Q: What does DFT-r2SCAN give for LiSn7Se8 [I4/mmm] (far pair)?
A: The minimum Li–Li separation is 5.895 Å.

Q: What does DFT-r2SCAN give for Mn4LiCo7Si4 [Amm2] (middle pair)?
A: The minimum Li–Li separation is 3.948 Å.